Calculated properties

Q: What does a mean-field microkinetic model on optB88-vdW//rev-vdW-DF2 (worse than guessing on published processes) give for Ir deposition on an Ir(111) substrate by thermal ALD with sequential exposures to Ir(C5H7O2)(CO)2 and N2H4 (doses: 10 Pa for 2 s then 100 Pa for 10 s, with 5 s purges, acac: acetylacetonate) (remark: this model missed its lab check; the model has no sink for the precursor's carbon, so any that stays limits growth; no growth of Ir, with solid C favoured; that may be false, as this functional puts deposition too far uphill)?
A: The net Ir loading per cycle at T = 100 °C is 0.00 atoms/nm².